First-principles data

Within r2SCAN+rVV10, isolated Cs atom on substrate-free 1T-TiS2 single layer with a cross-layer S vacancy pair on nearest-neighbour top and bottom sites (remark: not checked against measurements; the empty opening is metastable; assumes that the spin changes freely) is found to have an energy barrier for passing through the monolayer from the landing site of 3.50 eV.